[r2SCAN+rVV10] Sn₂Ge₂SeS₅ in #4: average Se nearest-neighbor distance = 2.340 Å, average S nearest-neighbor distance = 2.220 Å
[hybrid DFT (HSE06)] Rb₂BaCd₂Se₃S in #8: average Se nearest-neighbor distance = 2.638 Å, average S nearest-neighbor distance = 2.642 Å
[DFT (r2SCAN)] Ba4In2Te3Se5 in P1: average Se nearest-neighbor distance = 2.581 Å
[hybrid DFT (HSE06)] ordered LaSe₀.₅S₁.₅ in #7: average Se nearest-neighbor distance = 2.274 Å, average S nearest-neighbor distance = 2.693 Å
[DFT (PBEsol)] Pb₃ZnSTeSe₂ in #38: average Se nearest-neighbor distance = 2.602 Å